crystal, symmetry, case, theory, remark, result
amorphous Cu65O35, -, melt-quenched, DFT (PBEsol), a learned potential made the glass, O-to-closest-O separation (typ.) 2.89 Å; typical nearest-neighbor distance dNN from O sites to Cu atoms 1.83 Å; Cu-to-closest-Cu separation (typ.) 2.52 Å
NiSi, "Pnma, #62", "randomly placed interstitial O atoms, concentration of 6.2 per 100 host sites", DFT (PBEsol), "a cell changed shape, which a film might not allow; not fully relaxed", typical dNN(O–O) 3.75 Å; typical interatomic distance from oxygen to the closest nickel atom 2.00 Å; typical interatomic distance from oxygen to the closest silicon atom 1.69 Å; typical dNN(Ni–Ni) 2.57 Å; typical interatomic distance from nickel to the closest silicon atom 2.25 Å; typical dNN(Si–Si) 2.65 Å
IrAl, "Pm-3m, #221", "randomly placed interstitial O atoms, concentration of 11.8 per 100 host sites", DFT (PBEsol), "a cell changed shape, which a film might not allow; not fully relaxed", typical dNN(O–O) 2.77 Å; typical interatomic distance from oxygen to the closest aluminum atom 1.82 Å; typical interatomic distance from oxygen to the closest iridium atom 2.06 Å; typical dNN(Al–Al) 2.90 Å; typical interatomic distance from aluminum to the closest iridium atom 2.49 Å; typical dNN(Ir–Ir) 2.84 Å
IrSi, "Pnma, #62", "randomly placed interstitial O atoms, concentration of 3.0 per 100 host sites", DFT (PBEsol), -, typical dNN(O–O) 5.47 Å; typical interatomic distance from oxygen to the closest iridium atom 2.10 Å; typical interatomic distance from oxygen to the closest silicon atom 1.69 Å; typical dNN(Ir–Ir) 2.82 Å; typical interatomic distance from iridium to the closest silicon atom 2.40 Å; typical dNN(Si–Si) 2.70 Å